Computed values

Compound; Space group; Functional; Permittivity at 633 nm (ε1); Permittivity at 633 nm (ε2)
CaRh2Ga9; P6/mmm; r2SCAN; 1.2; 42
MgAuZn4; Cmcm; r2SCAN; -24; 22
NiRu4Ir; #38; r2SCAN; -7.4; 50
Sr2Au4SnSb3; #115; r2SCAN+rVV10; 5.6; 17